Calculated properties

1. Ga2SiSe (No. 122): HLE16 hole effective mass (harmonic mean over directions) 0.322 mₑ, median optical excitation energy 4.074 eV
2. C6H6BrN (No. 11), at 3 gigapascals: r2SCAN+D3(BJ) (remark: doubtful) hole effective mass (harmonic mean over directions) 3.076 mₑ
3. Cd2Ge3O8 (No. 12): r2SCAN meta-GGA (remark: doubtful) hole effective mass (harmonic mean over directions) 1.867 mₑ
4. C2H3AgClN (No. 11): rev-vdW-DF2 hole effective mass (harmonic mean over directions) 2.055 mₑ
5. Cu2MnHfS4 (No. 42): HSE06 hybrid DFT (remark: doubtful) hole effective mass (harmonic mean over directions) 1.464 mₑ
6. C6H6S6 (No. 14): r2SCAN+D4 hole effective mass (harmonic mean over directions) 3.370 mₑ
7. C8H18N2O4 (No. 12): GLLB-SC (remark: doubtful) hole effective mass (harmonic mean over directions) 3.881 mₑ
8. Rb3TaTe4 (No. 217): optB86b-vdW hole effective mass (harmonic mean over directions) 0.869 mₑ
9. SbPSe4 (No. 2): vdW-DF-C09 hole effective mass (harmonic mean over directions) 1.030 mₑ
10. Pb3Be3S2Se4 (No. 8), uniaxial [010] strain of -0.75%: r2SCAN meta-GGA hole effective mass (harmonic mean over directions) 0.608 mₑ, median optical excitation energy 4.832 eV, E_strained − E_unstrained 0.326 meV/atom, uniaxial stress (+ tensile, − compressive) -0.525 GPa
11. CsKNaYCl6 (F-43m): optB88-vdW (remark: doubtful) hole effective mass (harmonic mean over directions) 1.764 mₑ
12. NaMg2AlSeS3 (No. 8): HSE06 hybrid DFT (remark: doubtful) hole effective mass (harmonic mean over directions) 1.716 mₑ